AlGaPSb (space group Pm) by PBE0 => computed minimum direct band gap 1.290 eV
tetragonal CsPbBr3, +2.4% (001) biaxial strain by DD-RSH-CAM => computed minimum direct band gap 3.377 eV
Ag4SnSiS6 (space group Cm), +3% shear, axes [100] and [010] by DFT-HSE06 => computed minimum direct band gap 1.104 eV, strain-induced change in total energy 1.117 meV atom⁻¹, shear stress τ 0.519 GPa
Be2SnGeSb4 (space group I-4) by DFT-HSE06 => computed minimum direct band gap 0.823 eV
KTlCl2 (space group R-3m) by DFT-HSE06 => computed minimum direct band gap 4.713 eV, polycrystalline shear modulus in the Voigt-Reuss-Hill approximation 8.29 GPa, VRH-averaged elastic modulus E 21.56 GPa, second-order elastic constant C11 28.18 GPa, second-order elastic constant C12 10.85 GPa, second-order elastic constant C13 14.62 GPa
C7H5Br2NO2 (space group P-1), -3% uniaxial strain along [001], other dimensions held by DD-r2SCANH => computed minimum direct band gap 5.003 eV
C6H6In2F2O4 (space group P-1), at p = 2 GPa by HSE06+D3 => computed minimum direct band gap 4.382 eV
In3AlGa2P3Sb3 (space group P31m) by DFT-HSE06 => computed minimum direct band gap 0.623 eV
Y3ScO6 (space group R3), uniaxially strained by +1.6% along [0001], zero transverse strain by revM11 => computed minimum direct band gap 11.71 eV
Bi2S2ICl (space group P3m1), in the Bi2Se2ICl lattice by r2SCAN+D3(BJ) => computed minimum direct band gap 1.500 eV
Ag3Be2F7 (space group I4/mmm), at p = 16 GPa by DFT-HSE06 => computed minimum direct band gap 3.125 eV
β-PtO2 (space group Pnnm) by LDA+U => computed minimum direct band gap 0.866 eV
Cd3Hg2Zn3S8 (space group P3m1), uniaxially strained by -0.5% along [0001] by DFT-HSE06 => computed minimum direct band gap 1.628 eV
tetragonal BaO2 by DFT (LDA) => computed minimum direct band gap 1.869 eV
Mg4SiGeO8 (space group F-43m), -1.5% biaxial strain in the (001) plane by HSE12s => computed minimum direct band gap 6.593 eV
CI4 (space group I-42m) by B3LYP => computed minimum direct band gap 2.388 eV